Calculated properties

Ni2STe (P-4m2), on the lattice of Cu2STe by HSE06 hybrid DFT -> computed band gap 0.00 eV
SbSe₂S₃F (P1, No. 1) by HISS -> computed band gap 1.50 eV